HSE06 ΔSCF on r2SCAN+rVV10 geometries predicts that a Cl atom (bonded to Ga; accepting an H bond from O; one of 2 alike) of intact adsorbed GaCl3 on amorphous HfO2 with 6.7 OH per nm² (coverage 0.84 per nm²) (remark: its lab check passed, but had no case like this; one small patch, and a learned potential made the glass; a bond of the surface opens) has a BE(Cl 2p3/2) relative to E$_{vac}$ of the surface prior to adsorption (single-line experimental calibration) of 204.08 eV.